TASK run on near-interface oxygen vacancy in a-ZrO2/a-Al2O3, distance to interface 1 = 0.1 Å, in a-Al2O3, nearest neighbors 2 × Al, 1 × Zr (remark: one site in one model; a metastable level in HSE06; includes a wider rearrangement of the stack; not converged with the cell's size; a lower structure may be missing; the same calculation in HSE06 missed its lab check) finished: (+2/+1) charge transition level above the VBM of amorphous ZrO2 = 4.40 eV